crystal	symmetry	case	functional	remark	result
Sr3PdSn3Bi2	P31m	neutral Sn antisite on the Bi site, 27 atoms/cell	r²SCAN	-	density of states within about 0.4 eV of the Fermi energy 0.437 states/eV per atom
Sr3MgP	Pm-3m	neutral Sr vacancy, 40-atom cell	r²SCAN	-	density of states within about 0.4 eV of the Fermi energy 0.796 states/eV per atom
TiPdGe	P31m	Ru substituting for Ti, 1 in 9	r²SCAN	-	density of states within about 0.4 eV of the Fermi energy 0.658 states/eV per atom
BaIrO3	C2/c	As substituting for O (site 5 of 5), 1 in 18	r²SCAN	-	density of states within about 0.4 eV of the Fermi energy 0.592 states/eV per atom
Zr5Te6	P-3m1	Sc atom occupying a Zr lattice site (site 4 of 4), 1/15 substitution	HSE06	-	density of states within about 0.4 eV of the Fermi energy 0.439 states/eV per atom
VMoPt12Pd2	I4/mmm	-	LAK	-	density of states within about 0.4 eV of the Fermi energy 0.998 states/eV per atom
CaLa2Ni4Ga2	C2/m	Co atom occupying a Ni lattice site (4-fold site), 1/12 substitution	r²SCAN	-	density of states within about 0.4 eV of the Fermi energy 0.654 states/eV per atom
Sc4Ru7Ge6	Im-3m	-	r²SCAN	-	density of states within about 0.4 eV of the Fermi energy 0.705 states/eV per atom
Zr5Pb3	P6_3/mcm	Ti atom occupying a Zr lattice site (8-fold site), 1/20 substitution	r2SCAN+SOC	-	density of states within about 0.4 eV of the Fermi energy 0.666 states/eV per atom
La6CoZn2	P-62m	-	HSE12s	-	density of states within about 0.4 eV of the Fermi energy 1.043 states/eV per atom
Au2Zn3	P-3m1	Pd atom occupying an Au lattice site, 1/18 substitution	HSE06	-	density of states within about 0.4 eV of the Fermi energy 0.313 states/eV per atom
MgTiFe4	F-43m	Zn substituting for Mg, 1 in 4	PBEsol	doubtful	density of states within about 0.4 eV of the Fermi energy 0.806 states/eV per atom; degree of spin polarisation around EF 5.56 %; total spin moment ms of the cell 21 μ_B; maximum local spin moment 1.610 μ_B
Y8Si5As	I-4	neutral As antisite on the Si site (site 1 of 2), 28 atoms/cell	OFR2	-	density of states within about 0.4 eV of the Fermi energy 0.653 states/eV per atom
cubic zirconium carbide	-	Cd atom occupying a Zr lattice site, x_Cd = 25%	PBEsol	-	density of states within about 0.4 eV of the Fermi energy 0.331 states/eV per atom
Ta2W4CN5	P3m1	neutral C monovacancy, 48 atoms/cell	HSE06	-	density of states within about 0.4 eV of the Fermi energy 0.261 states/eV per atom
W2Mo2GeSi7	P4mm	-	HSEsol	-	density of states within about 0.4 eV of the Fermi energy 0.074 states/eV per atom
Ti2Cr2CN3	R-3m	neutral Cr-on-Ti antisite, 32-atom cell	HSE06	-	density of states within about 0.4 eV of the Fermi energy 0.260 states/eV per atom; degree of spin polarisation around EF 23.97 %; total spin moment ms of the cell 22.96 μ_B; maximum local spin moment 2.585 μ_B
Mg3ScPt12	P4/mmm	neutral Mg antisite on the Pt site (site 5 of 5), 32 atoms/cell	r²SCAN	-	density of states within about 0.4 eV of the Fermi energy 0.649 states/eV per atom
Cr2WMoC4	Pmm2	-	HSEsol	-	density of states within about 0.4 eV of the Fermi energy 0.190 states/eV per atom
CoAgCu4	P4mm	-	PBEsol	-	density of states within about 0.4 eV of the Fermi energy 0.620 states/eV per atom; degree of spin polarisation around EF -50.70 %; maximum local spin moment 1.576 μ_B
Ru4Pt	P6_3/mmc	Pd atom occupying a Pt lattice site, x_Pd = 25%	optB88-vdW	-	density of states within about 0.4 eV of the Fermi energy 0.957 states/eV per atom
Cu8Sn	I4/mmm	neutral Sn antisite on the Cu site (next to 10 Cu and 2 Sn), 27 atoms/cell	PBEsol	-	density of states within about 0.4 eV of the Fermi energy 0.309 states/eV per atom
La3Pd	Cmcm	-	optB88-vdW	-	density of states within about 0.4 eV of the Fermi energy 1.271 states/eV per atom
CaC6	P6_3/mmc	-	TPSS	-	density of states within about 0.4 eV of the Fermi energy 0.216 states/eV per atom
Pd15AuSn4	P4/mmm	neutral Pd monovacancy (site 1 of 6), 40 atoms/cell	r²SCAN	-	density of states within about 0.4 eV of the Fermi energy 0.519 states/eV per atom
B2 PdCu	-	Ir atom occupying a Pd lattice site, 1/16 substitution	optB86b-vdW	doubtful: the average over energy may be far from the value at the Fermi level itself, and can even change the other way	density of states within about 0.4 eV of the Fermi energy 1.104 states/eV per atom
SnGe4Si	Pm	neutral Si antisite on the Sn site (next to 4 Ge), 24 atoms/cell	LDA	-	density of states within about 0.4 eV of the Fermi energy 0.076 states/eV per atom
silver(I) arsenate	P-43n	Hg atom occupying an Ag lattice site, 1/12 substitution	r²SCAN	-	density of states within about 0.4 eV of the Fermi energy 0.065 states/eV per atom
Zr2Ti3NbN6	Pmm2	neutral N monovacancy (site 6 of 6), 48 atoms/cell	HSE06	-	density of states within about 0.4 eV of the Fermi energy 0.336 states/eV per atom
MgLi3	Pm-3m	Hg atom occupying a Li lattice site, 1/24 substitution	PBEsol	-	density of states within about 0.4 eV of the Fermi energy 0.416 states/eV per atom
MgLaZn2In	I-4m2	neutral Zn antisite on the Mg site, 25 atoms/cell	r2SCAN+SOC	-	density of states within about 0.4 eV of the Fermi energy 0.489 states/eV per atom
HfPdCu	P4/nmm	Ni atom occupying a Pd lattice site, 1/8 substitution	PBEsol	-	density of states within about 0.4 eV of the Fermi energy 0.347 states/eV per atom